Compound	System	Theory	Remark	Result
substitutional Cl at a site 4.1 Å below the Cu(111) surface	-	RPBE on rescaled rev-vdW-DF2 geometries	the same calculation in rev-vdW-DF2 missed its lab check on pure metals	ΔE for host + HCl(g) → host with Cl replacing one Cu + ½ H₂(g) + Cu(s) 2.66 eV
fcc aluminum	vacancy-mediated Ru diffusion on the Al sublattice, path: the lowest for long-range travel	GGA-PBEsol	a rival form or path lies close; this method missed its lab check	migration volume ΔVm = ∂Em/∂P 11.0 Å3; biaxial strain sensitivity of the activation energy for migration, (111) plane, tension positive, signed minimum over orientations -77 meV/%; rate of change of the diffusion barrier with equibiaxial tensile strain in the (111) plane, highest value over orientations -48 meV/%; lowest (signed) strain coefficient of the migration energy among orientations, under uniaxial tension along [100] -28 meV/%; (∂Em/∂ε)_max over orientations, uniaxial stress along [100], tension positive -11 meV/%
(0001)-oriented wurtzite Al₀.₇₅Y₀.₂₅N between short-circuited tantalum-terminated TaN(111) electrodes	single-domain film of 8 cation layers, zigzag-chain ordering of the minority cation, abrupt interfaces, rocksalt TaN coherently strained to the film	r²SCAN+rVV10	not checked against measurements; the electrode is strained by up to 7.8%; an electrode reconstructed	out-of-plane polarization at the film center normalized to the bulk value 101 %
a-InGaZnO₄ at a low density of 5.24 g/cm³	O atom (bonded to 1 In, 1 Ga and 1 Zn; 3.00 Å from the defect) at an O vacancy (charge +2; the missing O was bonded to 2 Ga and 2 Zn; nearest metals Zn at 1.8 Å, Zn at 2.5 Å, Ga at 2.5 Å, Ga at 2.6 Å and Zn at 3.5 Å)	r²SCAN	not checked against measurements; a learned potential made the glass; includes a lasting rearrangement of the glass; without the cell's charged background, about 0.2 eV higher per unit of positive charge; with the core hole its sign may differ	initial-state ΔBE(O 1s) vs. the O mean in the defect-free film -0.51 eV; initial-state chemical shift of the O 1s XPS binding energy from the same atom's defect-free value -0.61 eV